{"formula": "tetragonal CaPt2O4 (100)", "sg": "#131", "case": "Ca-terminated, with PtO4 beneath", "xc": "r2SCAN", "work function [eV]": 1.9}
{"formula": "Sr0.257Ba0.743O2", "sg": "I4/mmm", "case": "random alloy", "xc": "r2SCAN", "energy of formation [eV per atom]": -2.1}
{"formula": "zincblende indium monophosphide", "sg": "#216", "case": "phosphorus–oxygen defect pair (P_In–O_P)", "xc": "r2SCAN", "metastable transition level above valence band (+3/+2) [eV]": 0.45}
{"formula": "orthorhombic lithium triniobate (LiNb3O8)", "sg": "#63", "case": "lithium-on-niobium antisite (Li_Nb), site 4c at 0 0.26 0.25", "xc": "HSE06", "transition level above valence band (0/-1) [eV]": 2.42, "transition level below conduction band (0/-1) [eV]": 1.73}
{"formula": "orthorhombic NdZn2 (011)", "sg": "#74", "case": "NdZn-terminated, with Zn beneath", "xc": "r2SCAN", "tensile surface stress averaged over directions [N/m]": 1.1}
{"formula": "hexagonal titanium(IV) telluride (TiTe2)", "sg": "#186", "xc": "r2SCAN+rVV10", "layer strain when freed [%]": -0.2, "layer spacing in the crystal [Å]": 6.78, "shortest contact between layers [Å]": 4.01}
{"formula": "perovskite BaZrS3", "sg": "Pnma", "case": "(001) surface, ending in 2 S over S", "xc": "r2SCAN+rVV10", "surface energy [J/m²]": 0.8}
{"formula": "monoclinic Ba3Mg7In4 (001)", "sg": "#12", "case": "Mg-terminated, with Mg and Mg beneath", "xc": "r2SCAN", "work function [eV]": 3.5}